Simulation summary

A Zn atom (bonded to 4 O; 3.74 Å from the defect) at interstitial H (charge -1; as H on metal; nearest metals Ga at 1.5 Å, Ga at 2.8 Å, Zn at 3.0 Å, Ga at 3.1 Å and Zn at 3.7 Å) in amorphous InGaZnO4 of low density (5.24 g/cm³) was studied in r2SCAN (remark: not checked against measurements; a learned potential made the glass; usually not the lowest form at this charge; without the cell's charged background, about 0.2 eV higher per unit of positive charge; with the core hole its sign may differ), where its initial-state Zn 1s binding-energy shift (relative to its element's mean in the defect-free film) equals 0.03 eV and its initial-state Zn 1s binding-energy shift (relative to the same atom without the defect) equals -0.02 eV.